{"compound": "Ga2SnTe", "space_group": "I-42d", "method": "HSE", "length of lattice vector a [Å]": 6.206, "c-axis lattice parameter [Å]": 12.52, "ρ [g/cc]": 5.313, "mean nearest-neighbour distance [Å]": 2.664, "average distance d_avg from Te to the 4 nearest atoms [Å]": 2.763}
{"compound": "trigonal Se", "space_group": "P3_121", "system": "(11-20) biaxial strain, ε = -0.8%", "method": "r2SCAN+D3(BJ)", "remark": "doubtful: two programs disagree under rev-vdW-DF2", "length of lattice vector a [Å]": 4.302, "measured": "unstrained Se (hexagonal (gray, γ), P3121): a = 4.35, c = 4.96 Å (291 K)"}
{"compound": "Nb3Ta4", "space_group": "P6/mmm", "system": "(0001) biaxial strain, ε = -1.2%", "method": "r²SCAN", "length of lattice vector a [Å]": 5.149, "c-axis lattice parameter [Å]": 5.544, "ρ [g/cc]": 13.08, "mean nearest-neighbour distance [Å]": 2.691, "minimum first-shell distance around Nb [Å]": 2.574, "maximum first-shell bond length around niobium [Å]": 2.574}
{"compound": "PtSSe", "space_group": "C2/m", "system": "-1.2% biaxial strain in the (100) plane", "method": "r2SCAN+D3(BJ)", "length of lattice vector a [Å]": 11.60, "lattice parameter b [Å]": 3.558, "c-axis lattice parameter [Å]": 6.171, "ρ [g/cc]": 8.090, "mean nearest-neighbour distance [Å]": 2.415, "minimum first-shell distance around Se [Å]": 2.492}
{"compound": "BaMg2N2", "space_group": "P-3m1", "system": "external pressure of 9 GPa", "method": "r²SCAN", "length of lattice vector a [Å]": 3.564, "c-axis lattice parameter [Å]": 6.560, "ρ [g/cc]": 4.923, "mean nearest-neighbour distance [Å]": 2.266, "minimum first-shell distance around Mg [Å]": 2.128, "maximum first-shell bond length around magnesium [Å]": 2.165}
{"compound": "K2ThSnSe4", "space_group": "P2/m", "method": "r²SCAN", "length of lattice vector a [Å]": 7.616, "lattice parameter b [Å]": 4.365, "c-axis lattice parameter [Å]": 7.933, "ρ [g/cc]": 4.931, "mean nearest-neighbour distance [Å]": 3.034, "lattice angle β of the conventional cell [deg]": 108.0}
{"compound": "AgAs2In3Se2", "space_group": "P-4m2", "method": "r²SCAN", "length of lattice vector a [Å]": 4.289, "c-axis lattice parameter [Å]": 12.31, "ρ [g/cc]": 5.572, "mean nearest-neighbour distance [Å]": 2.636}
{"compound": "hcp Cd", "method": "r²SCAN", "length of lattice vector a [Å]": 2.961, "c-axis lattice parameter [Å]": 5.800, "ρ [g/cc]": 8.479, "mean nearest-neighbour distance [Å]": 2.961, "minimum first-shell distance around Cd [Å]": 2.961, "maximum first-shell bond length around cadmium [Å]": 3.366, "measured": "a = 2.96 Å (hexagonal close packing), density = 8.6 g/cm³ (298 K, rounded value)"}
{"compound": "Al2BaBi2O7", "space_group": "R32", "method": "HSE", "length of lattice vector a [Å]": 5.524, "c-axis lattice parameter [Å]": 24.28, "ρ [g/cc]": 5.600, "mean nearest-neighbour distance [Å]": 1.890, "minimum first-shell distance around Bi [Å]": 2.057, "maximum first-shell bond length around bismuth [Å]": 2.057}
{"compound": "O8SiSn6", "space_group": "F-43m", "method": "r2SCAN+rVV10", "length of lattice vector a [Å]": 10.28, "ρ [g/cc]": 5.305, "mean nearest-neighbour distance [Å]": 1.936, "nearest-neighbor distance averaged over O atoms [Å]": 1.864}
{"compound": "Sn5SSe3Te", "space_group": "R3m", "system": "-1.5% uniaxial strain along [0001]", "method": "r²SCAN", "length of lattice vector a [Å]": 4.258, "c-axis lattice parameter [Å]": 53.03, "ρ [g/cc]": 5.922, "mean nearest-neighbour distance [Å]": 3.007, "minimum first-shell distance around Se [Å]": 3.015, "maximum first-shell bond length around selenium [Å]": 3.020}
{"compound": "N4Zr3", "space_group": "R-3m", "system": "(0001) biaxial strain, ε = -0.8%", "method": "r²SCAN", "length of lattice vector a [Å]": 3.407, "c-axis lattice parameter [Å]": 25.55, "ρ [g/cc]": 6.395, "mean nearest-neighbour distance [Å]": 2.142, "minimum first-shell distance around Zr [Å]": 2.041, "maximum first-shell bond length around zirconium [Å]": 2.299, "measured": "unstrained N4Zr3 (cubic (c-N4Zr3), I-43d): density = 7.15 g/cm³"}